V$_{4}$CrMo (Cmmm, No. 65) by PBEsol => elastic Debye temperature θ$_{D}$ 406.5 K
Pd$_{2}$Cd (C2/m, No. 12) by r2SCAN => elastic Debye temperature θ$_{D}$ 257.9 K
Sr2AlNbO6 (C2/m), on the lattice of Sr2TiNbO6 by PBEsol => elastic Debye temperature θ$_{D}$ 595.9 K
PbVO$_{3}$ (P4/mmm, No. 123) by r2SCAN => elastic Debye temperature θ$_{D}$ 493.9 K
MgZn$_{3}$Se$_{4}$ (P$\bar{4}$m2, No. 115) by PBEsol => elastic Debye temperature θ$_{D}$ 261.3 K
ZrTiNi$_{2}$Si$_{2}$ (P$\bar{4}$m2, No. 115), lattice parameters set to ZrTiPt$_{2}$Si$_{2}$ values by r2SCAN => elastic Debye temperature θ$_{D}$ 447.9 K
Rb$_{2}$ZnCl$_{2}$Br$_{2}$ (I4/mmm, No. 139) by LDA => elastic Debye temperature θ$_{D}$ 156.6 K
YAuGa (C2/m, No. 12) by PBEsol => elastic Debye temperature θ$_{D}$ 280.1 K
BAl$_{3}$Sb$_{2}$As$_{2}$ (Cmm2, No. 35) by PET-OMat-S (machine-learned potential) => elastic Debye temperature θ$_{D}$ 341.1 K
CoAg$_{2}$Sn$_{4}$ (C2/m, No. 12) by r2SCAN => elastic Debye temperature θ$_{D}$ 260.2 K
SrY$_{2}$S$_{4}$ (P2/m, No. 10) by PBEsol => elastic Debye temperature θ$_{D}$ 335.2 K
cobalt disilicide (CoSi$_{2}$) (C2/m, No. 12) by PBEsol => elastic Debye temperature θ$_{D}$ 553.2 K; vs observed: CoSi2 (Fm-3m): Debye temperature = 520 K (calorimetric, low-temperature specific heat)
Ge$_{3}$Si$_{2}$C (Cm, No. 8) by PET-OMAD-S (machine-learned potential) => elastic Debye temperature θ$_{D}$ 459.1 K
SnGeSi4N8 (I-4) by HSE06 => elastic Debye temperature θ$_{D}$ 782.8 K
BaSrPb$_{2}$S$_{4}$ (P2/m, No. 10), lattice parameters set to BaSrPb$_{2}$Se$_{4}$ values by PBEsol => elastic Debye temperature θ$_{D}$ 225.6 K
B$_{8}$AsP$_{3}$Sb$_{4}$ (C2, No. 5) by PET-OMAD-S (machine-learned potential) => elastic Debye temperature θ$_{D}$ 568.6 K